According to GGA-PBEsol, tetragonal CrRhNi₆ (P4/mmm, no. 123) has a volume of 10.9 Å³/atom.